ZnGeN2 (R3m) / PBE+D3(BJ) / second-order elastic constant C$_{44}$: 68.49 GPa
Cs$_{3}$NbAl$_{2}$C$_{3}$ (No. 189) / DFT (PBE) (remark: doubtful) / second-order elastic constant C$_{44}$: 10.31 GPa / VRH Poisson's ratio: 0.333 / longitudinal sound velocity v$_{l}$ (polycrystalline): 4.041 km/s / polycrystalline shear wave velocity: 2.021 km/s / Debye temperature from elastic constants: 237.6 K